- interstitial H near the interface of amorphous HfO2 on amorphous InGaZn4O7, 6.4 Å into the amorphous InGaZn4O7 from interface 2, bonded to 1 O at charge +1, bonded to 1 Ga at charge -1: HISS (remark: one site in one model; a metastable level in HSE06; the same calculation in HSE06 missed its lab check) thermodynamic transition level ε(0/-1) relative to the valence band maximum of amorphous InGaZn$_4$O$_7$ 2.12 eV
- freestanding Hf$_{0.5}$Zr$_{0.5}$O$_2$ membrane with (101) faces and 5 cation layers, derived from the tetragonal P42/nmc polymorph, 3.6 x 3.6 x 5.2 Å reference cell for hkl, interleaved Hf and Zr planes, top and bottom surfaces each with 2 H$_2$O adsorbed per 45 Å² cell: one-shot HSE06 on r²SCAN+rVV10 orbitals and geometries (remark: the same calculation in r2SCAN+rVV10 missed its lab check; it may have no barrier to the lower form; only metastable) surface formation energy (mean of both faces, relative to the crystal and free H2O at 0 K) 0.3 J m⁻², [E(slab + n H$_2$O) − E(bare slab) − n E(H$_2$O)]/n -1.252 eV
- InGaZnO$_4$ in a low-density amorphous state at 5.24 g/cm³, O atom (bonded to 3 In; 3.45 Å from the defect) at an O vacancy holding one H (charge -1; as H on metal; the missing O was bonded to 1 In and 2 Zn; nearest metals Zn at 1.9 Å, In at 2.4 Å, Zn at 2.8 Å, Ga at 3.2 Å and Ga at 3.4 Å): r²SCAN (remark: not checked against measurements; a learned potential made the glass; metals trap two of the electrons, and in HSE06 such forms are almost never as stable as charge +1; without the cell's charged background, about 0.2 eV higher per unit of positive charge; with the core hole its sign may differ) initial-state contribution to the O 1s binding energy shift from the average over O atoms in the defect-free film -0.30 eV, change in the atom's initial-state O 1s binding energy on introducing the defect 0.19 eV
- β-Si3N4 in P63/m, Mn on Si's site, charge 0, spin 3/2, about Cs symmetry, nucleus: Si with 4 N at 1.72 to 1.73 Å, 3.03 Å from the atom with the most spin: DD-PBE0 on HSE06 geometries spin-up minus spin-down electron count in the atom's Voronoi cell 0.007 electrons
- HBr adsorbed on amorphous Si2N2O with 1.7 NH2, 3.4 OH and 3.4 NH per nm², coverage 0.85 per nm², intact: r²SCAN+rVV10 (remark: one small patch, and a learned potential made the glass; the surface is metastable, as it has a lower form; at best metastable, as a reacted form is lower in r2SCAN+rVV10) shortest Br-H···O hydrogen bond length, from adsorbate H to acceptor O 1.59 Å, largest change in Br-H bond length on adsorption 0.077 Å
- clean (0001) facet of Ru, inhibitor layer of CF3C2H4SH (bound by CF3C2H4SH → C3H4SF3* + ½ H2), supercell area of 1.57 nm²: r²SCAN+rVV10 (remark: this method missed its lab check on layers' densities and losses) incremental reaction energy per molecule from 3.8 to 4.4 molecules per nm² -2.37 eV, incremental reaction energy per molecule from 4.4 to 5.1 molecules per nm² -1.49 eV, incremental reaction energy per molecule from 5.1 to 5.7 molecules per nm² -1.29 eV, incremental reaction energy per molecule from 5.7 to 6.3 molecules per nm² 0.85 eV
- gaseous W(NO)⁺, quintet, cation of: nitrosyltungsten: ωB97X-D3(BJ) (remark: a ground state's spin is unsure) mode 1 harmonic frequency (4 modes sorted low to high) 348 cm⁻¹, mode 2 harmonic frequency (4 modes sorted low to high) 357 cm⁻¹, mode 3 harmonic frequency (4 modes sorted low to high) 527 cm⁻¹, mode 4 harmonic frequency (4 modes sorted low to high) 1772 cm⁻¹
- ZrO$_2$ (polar orthorhombic, No. 29) doped with Y and V on 3.12% and 3.12% of the cation sites respectively, σ = 0, Zr$_{30}$YVO$_{64}$ SQS (one configuration), monodomain, direction 1 = longest axis, direction 3 = +P defined from the fluorite structure: r²SCAN+rVV10 (remark: not checked against measurements) elastic stiffness C$_{44}$ 81 GPa, elastic stiffness C$_{55}$ 76 GPa, elastic stiffness C$_{66}$ 111 GPa
- Si-terminated tetragonal WSi$_2$(112) with subsurface interstitial F, 1.2 fluorine atoms per nm², in the most stable of the sites lying up to 2.15 Å under the surface: rev-vdW-DF2 (remark: this method missed its lab check on pure metals) absorption energy E$_{abs}$ of F referenced to HF(g) − 1/2 H$_2$(g) (negative when exothermic) 2.24 eV, energy relative to the F adatom 4.06 eV
- dissociative electron ionisation of an isolated W(CO)$_3$(N$_2$) molecule into W(CO)$_3$⁺, neutral N$_2$ and 2 outgoing electrons: ωB97M-V//ωB97X-D3(BJ) (remark: not checked against measurements; far from the other functionals) thermodynamic threshold energy at 0 K 8.71 eV
- non-crystalline SiO$_2$ with 4.1 surface OH groups per square nanometer, reaction O-H* + PH3 → O-PH2* + H2, supercell area of 1.45 nm²: r²SCAN+rVV10 (remark: this method missed its lab check on barriers; one patch of a glass that a learned potential made; the slab has a lower form) ΔE‡ (from the adsorbed state) 2.99 eV, transition-state energy relative to the separated reactants 2.51 eV
- a free-standing (101) film of 5 cation layers cut from tetragonal (P42/nmc) HfO2, indexed on a 3.6 × 3.6 × 5.2 Å cell, with 1 NH3 taken up on each face per 45 Å² cell: LDA on r²SCAN+rVV10 geometries (remark: not checked against measurements) bulk energy of the parent phase with respect to monoclinic P21/c bulk 114.6 meV per cation